DFT results

SiF4 adsorbed on Si-terminated IrSi(011) (b < a < c) precovered with 5.1 Cl nm⁻², cell cross-section 1.57 nm^2; rev-vdW-DF2; longest intra-adsorbate F-Si bond length: 1.58 Å